Calculated properties

crystal & space group & system & method & remark & result \\
\hline
theta-Al$_2$O$_3$ & C2/m & (Hf$_\text{Al}$ + Hf$_\text{Al}$) complex, charge +1, spin 1/2, on the Al site with 6 O at a mean 1.93 Å and the Al site with 6 O at a mean 1.93 Å, about Cs symmetry, nucleus: Al with 4 O at 1.74 to 1.78 Å, 3.28 Å from the atom with the most spin, mean of 2 alike & HSE06 & the isotropic part lacks core polarization & principal ²⁷Al hyperfine coupling of smallest magnitude 6.33 MHz; intermediate-magnitude principal value of the ²⁷Al hyperfine tensor 6.43 MHz; principal ²⁷Al hyperfine coupling of largest magnitude 8.43 MHz \\
GaN & - & Ir$_\text{Ga}$ defect, charge 0, spin 1, about Cs symmetry, nucleus: Ga with 4 N at 1.93 to 1.95 Å, 3.15 Å from the atom with the most spin, mean of 2 alike & HSE06 & the isotropic part lacks core polarization & gallium-69 contact hyperfine constant 7.75 MHz; dipolar hyperfine coupling T(⁶⁹Ga) (A∥ = A$_{iso}$ + 2T) -1.09 MHz \\
B1-phase GaN with Li occupying 4.17% and Si occupying 8.33% of cation sites & - & stress-free, one quasi-random Ga42Si4Li2N48 cell & r2SCAN & the same calculation in r2SCAN+rVV10 missed its lab check & energy above the wurtzite phase 876.3 meV per formula unit \\
bare Cu(111) & - & N atom (bonded to 2 C and Si) of intact adsorbed SiH2(NMe2)2, coverage 1.14 per nm² & PBEsol ΔSCF on r2SCAN+rVV10 geometries & its lab check passed, but had no case like this; the hole is probably overscreened in this small cell & E$_B$(N 1s) (E$_F$ = 0, calibrated to one experimental line) 398.75 eV \\
substitutional Re on the Ta site in amorphous Ta$_{50}$N$_{32}$O$_{18}$ & - & mean over sites & PBEsol on r2SCAN geometries & not checked against measurements; a learned potential made the glass; sites were chosen for an easy hop of the host's atom & migration barrier into a neighboring Ta vacancy 1.88 eV \\
restructured bare (001) surface of monoclinic ZrO$_2$ following uptake of 11.2 HF per nm² & - & 1.07 nm² cell & r2SCAN+rVV10 & a rebuilt layer, which a real surface needn't reach; from a provisional projection & initial-state average ICOHP of the back bonds to O left unbroken, for surface Zr that gains 2 added F neighbors -4.56 eV; back-bond strength as mean ICOHP after modification, intact Zr–O bonds of surface Zr bonded to 2 added F -3.71 eV \\
amorphous mixed oxide of indium, gallium and zinc in the atomic proportions 2:3:1 & - & O atom (bonded to 1 In, 1 Ga and 1 Zn; 2.88 Å from the defect) at an O vacancy holding one H (charge -1; as H on metal; the missing O was bonded to 1 In, 2 Ga and 1 Zn; nearest metals Ga at 1.6 Å, Ga at 1.8 Å, Zn at 2.5 Å, In at 2.8 Å and Ga at 3.3 Å) & r2SCAN & not checked against measurements; a learned potential made the glass; metals trap two of the electrons, and in HSE06 such forms are almost never as stable as charge +1; without the cell's charged background, about 0.2 eV higher per unit of positive charge; with the core hole its sign may differ & O 1s binding energy shift in the initial-state approximation, relative to the O mean in the pristine film -0.25 eV; initial-state O 1s core-level shift (CLS) from the same atom's binding energy in the pristine structure -0.16 eV \\
initially bare monoclinic HfO2(-111), after adding 10.7 HCl per nm² & - & one impact of a neutral 25 eV Ar atom, incident along the normal, on a line that passes 1.65 Å from Cl 1.4 Å below the top and 0.67 Å from H 4.0 Å below the top, slab at 0 K, at the moment of the greatest force on the projectile & RPBE on r2SCAN geometries & not checked against measurements; one trajectory, not a mean & potential energy relative to the slab at rest and the projectile at infinity 10.71 eV \\
beta-Ga$_2$O$_3$ & - & K$_\text{Ga}$ defect, on the Ga site with 6 O neighbours at a mean 2.00 Å, net spin 1 μB at charge -1 and 0 μB at charge -2 & r2SCAN & one charge is never the lowest (negative U) & mass-weighted atomic displacement between the relaxed -1 and -2 charge states 2.19 amu^½ Å; maximum atomic displacement between charge states -1 and -2 0.17 Å \\
M-phase (P21/c) ZrO$_2$ (001) film with 6 layers of metal ions and vacuum on both sides & - & 2×1 cell, bare, doped with 2 Y for Zr and 1 O vacancy per 54 Å² cell, dopants in the second cation layer & r2SCAN on r2SCAN+rVV10 geometries & the same calculation in r2SCAN+rVV10 missed its lab check; includes a lasting rearrangement of the host; the doped film is only metastable with the dopants in the middle & energy change on moving Y from the middle of the film to this layer (negative if favorable) -0.565 eV per Y \\
tetragonal perovskite PbTiO$_3$ & - & Rh$_\text{Pb}$ defect & r2SCAN with HSE06 band edges & - & lowest stable charge state q -1 e \\
Ta$_2$C & P$\bar{3}$m1 & Sn$_\text{C}$ defect, rich limits set by the pure elements or spontaneous vacancies, ignoring other compounds & r2SCAN & not checked against measurements & solution energy of Sn under Ta-rich conditions, relative to bulk Sn 7.41 eV; solution energy of Sn under C-rich conditions, relative to bulk Sn 9.60 eV \\
Pt & Fm-3m & step along [010] on the (100) surface, unreconstructed, one layer high, from the vicinal (401) surface with terraces 7.8 Å wide & LDA on rescaled PBEsol geometries & the same calculation in r2SCAN+rVV10 missed its lab check & step energy per repeat unit along the edge 284 meV; step energy per unit length 72.8 meV/Å \\
amorphous mixed oxide of indium, gallium and zinc in the atomic proportions 5:1:6 & - & In atom (bonded to 5 O; 3.45 Å from the defect) at interstitial H (charge -1; as a hydroxyl; nearest metals Zn at 2.5 Å, Zn at 2.6 Å, Ga at 2.7 Å, In at 2.7 Å and In at 2.8 Å) & r2SCAN & such values missed their lab check, which had only other elements; a learned potential made the glass; it may ionize in a larger cell; metals trap two of the electrons, and in HSE06 such forms are almost never as stable as charge +1; includes a lasting rearrangement of the glass & ¹¹⁵In quadrupole coupling C_Q (eQV_zz/h) 116 MHz; quadrupolar asymmetry parameter η$_Q$ 0.87 \\
gas-phase reaction TaHF$_4$ + H$_2$ → TaH$_2$F$_3$ + HF & - & - & r2SCAN-D4//ωB97X-D3(BJ) & the same calculation in ωB97M-V missed its lab check on transition metals' reaction enthalpies & Δ$_r$H(298 K) 188.4 kJ/mol \\
non-crystalline Ga-Zn oxide of metal composition Ga:Zn = 1:1 & - & O atom (neighbours Ga at 1.87 Å (which has 4 O), Zn at 1.90 Å (3 O), Zn at 1.97 Å (4 O), Zn at 2.15 Å (4 O); 2.75 Å from the defect) at an O vacancy (charge +2; the missing O was bonded to 4 Zn; nearest metals Zn at 2.3 Å, Zn at 2.5 Å, Zn at 2.7 Å, Zn at 2.7 Å and Ga at 3.3 Å), 1 eV broadening, energy scale calibrated to ZnO's measured peak & LAK with a full core hole on r2SCAN geometries & not checked against measurements; a learned potential made the glass & O K-edge absorption cross section at the 1st of 3 peaks 1.02 Mb; O K-edge XANES peak height (absolute cross section, 2nd of 3 peaks) 0.51 Mb; O K-edge XANES intensity at the top of peak 3 of 3 (as a cross section) 0.56 Mb \\